DFT results

Pd3Si4 (R-3m), -1.2% biaxial strain in the (0001) plane by HLE17 → density of states within about 0.2 eV of the Fermi energy 0.389 states/eV per atom
orthorhombic Ag1 Mg1 Sc2 (Cmcm, #63) by OFR2 → density of states within about 0.2 eV of the Fermi energy 0.850 states/eV per atom
PbCdSn2Se4 (I4/mmm) by SCAN+rVV10 → density of states within about 0.2 eV of the Fermi energy 0.052 states/eV per atom
tetragonal Al2 Mn1 V1 (P4/mmm, #123), +1.5% (001) biaxial strain by r2SCAN → density of states within about 0.2 eV of the Fermi energy 0.585 states/eV per atom, ⟨vF⟩ 3.530 10⁵ m/s, spin polarisation in the vicinity of the Fermi level -25.32 %, maximum atom-resolved spin moment 3.212 μB
monoclinic Ag2 Pd1 Sn4 (C2/m, #12) by r²SCAN+SOC → density of states within about 0.2 eV of the Fermi energy 0.344 states/eV per atom
CsCl-type plutonium monoantimonide by TM → density of states within about 0.2 eV of the Fermi energy 2.770 states/eV per atom, ⟨vF⟩ 1.340 10⁵ m/s, spin polarisation in the vicinity of the Fermi level 60.36 %, maximum atom-resolved spin moment 5.312 μB [observed: PuSb (Fm-3m): ordered moment = 0.63 μB (for Pu)]
cubic Hf1 Li4 Zn1 (F-43m, #216) by PBEsol → density of states within about 0.2 eV of the Fermi energy 0.364 states/eV per atom, isotropic shear modulus μ (Hill approximation) 20.49 GPa, VRH Young's modulus 52.64 GPa, elastic constant C11 67.06 GPa, elastic constant C12 27.58 GPa, elastic constant C44 21.01 GPa
trigonal Co2 Ni3 Pt1 (P3m1, #156), -3.6% (0001) biaxial strain by r2SCAN → density of states within about 0.2 eV of the Fermi energy 0.982 states/eV per atom, spin polarisation in the vicinity of the Fermi level -73.89 %, maximum atom-resolved spin moment 2.041 μB
Pd4Ag5 (Immm), on the lattice of Pd4Cu5 by r2SCAN → density of states within about 0.2 eV of the Fermi energy 0.289 states/eV per atom
Pb2VO4 (I4/mmm), on the lattice of Ba2VO4 by PBEsol → density of states within about 0.2 eV of the Fermi energy 0.443 states/eV per atom, spin polarisation in the vicinity of the Fermi level 86.86 %, maximum atom-resolved spin moment 0.739 μB
infinite-layer LaNiO2, ε_[001] = +1.6%, uniaxial by PBEsol+SOC → density of states within about 0.2 eV of the Fermi energy 0.322 states/eV per atom, maximum atom-resolved spin moment 0.105 μB, maximum absolute local orbital moment 0.020 μB
TaS2 (R-3m), -1% uniaxial strain along [11-20] by r²SCAN+D3(BJ) → density of states within about 0.2 eV of the Fermi energy 0.489 states/eV per atom, ⟨vF⟩ 5.416 10⁵ m/s, ΔE vs. the undeformed cell 1.022 meV/atom, axial stress under uniaxial loading (tensile positive) -1.647 GPa